Simulation summary

B3LYP-D4/C-PCM with no outer waters gives the monocation [Cu(NH3)2(OH)(H2O)2]⁺ in water solution (square pyramidal, doublet) a highest harmonic wavenumber of 3843 cm-1.
B3LYP-D4/C-PCM with no outer waters predicts that aqueous [MoO3(OH)]⁻ (tetrahedral, singlet) has a highest harmonic wavenumber of 3765 cm-1.